Computed values

We ran rVV10 on a sheet of GeSeTe (Pmm2) (3 layers) (remark: doubtful) and found that its E_vac − EF is 4.81 eV. When the (10-10) surface of Mg5Cu (P-62m) (18.4 Å film) is calculated with TM, the E_vac − EF is 3.45 eV. When the D03 Fe₃Ge(1 1 0) surface (8.0 Å film) is calculated with r2SCAN+rVV10, the E_vac − EF is 4.70 eV. We ran PBEsol on the (110) surface of ScPt2In (P4/mmm) (7.3 Å film) and found that its E_vac − EF is 4.34 eV. We ran HSE06 on the rhombohedral Y₂PtTe(101̄0) surface (#166) (10.6 Å film) and found that its E_vac − EF is 3.38 eV. When the monoclinic TaNi₄Ga(1 0 0) surface (#12) (4.2 Å film) is calculated with r2SCAN+rVV10, the E_vac − EF is 4.73 eV. We ran PBEsol on a slab cut parallel to the (112̄0) plane of Mg₃Pd (about 12 Å thick, with Au for the outermost Mg) and found that its E_vac − EF is 4.72 eV. We ran HSE06 on the tetragonal EuRu₂As₂(1 0 1) surface (#139) (7.7 Å film) and found that its E_vac − EF is 4.74 eV. We ran HSE06 on the tetragonal BaCu₂P₂(1 0 0) surface (#129) (8.5 Å film) and found that its E_vac − EF is 3.98 eV. We ran r2SCAN on the tetragonal MnCo₅Ga₄(1 1 0) surface (#123) (8.0 Å film) (remark: doubtful) and found that its E_vac − EF is 4.78 eV. We ran PBEsol on the tetragonal TiAu₂Cu(1 1 0) surface (#123) (6.3 Å film) and found that its E_vac − EF is 4.57 eV. When the (100) surface of UVC2 (Pnma) (11.0 Å film) is calculated with PBEsol, the E_vac − EF is 3.52 eV. When the (100) surface of orthorhombic NiGe (Pnma) (10.6 Å film) is calculated with r2SCAN, the E_vac − EF is 4.75 eV. When the tetragonal CaCo₂Sb₂(1 0 1) surface (#139) (11.8 Å film) is calculated with HSE06, the E_vac − EF is 5.14 eV. We ran HSE06 on the monoclinic Hf₂NiP(0 1 0) surface (#11) (3.6 Å film) and found that its E_vac − EF is 3.64 eV. We ran HSE06 on the tetragonal PtAg(1 1 0) surface (#129) (7.9 Å film) and found that its E_vac − EF is 4.81 eV. We ran HSE06 on the rhombohedral Ti₃AgTe₆(112̄0) surface (#148) (9.8 Å film) and found that its E_vac − EF is 4.98 eV. When the tetragonal Y₄AgAl₃(1 1 0) surface (#123) (12.6 Å film) is calculated with r2SCAN+SOC, the E_vac − EF is 3.49 eV. When the (010) surface of Rh2AsBi (P21/c) (9.8 Å film) is calculated with PBEsol, the E_vac − EF is 4.50 eV. When a (0001) film of Ga2PAs (about 13 Å thick) is calculated with r2SCAN, the E_vac − EF is 4.27 eV. When a nanosheet of Ag₂RuBr₆ is calculated with WC, the E_vac − EF is 5.95 eV. We ran BEEF-vdW on the monoclinic La₂PtSn₂(0 1 0) surface (#12) (7.0 Å film) and found that its E_vac − EF is 3.68 eV. We ran PBEsol on the tetragonal Au₄InSnSb₂(1 0 0) surface (#139) (11.3 Å film) and found that its E_vac − EF is 4.51 eV. We ran HSEsol on the (100) surface of Zr3Ta2C5 (C2/m) (14.0 Å film) and found that its E_vac − EF is 4.72 eV.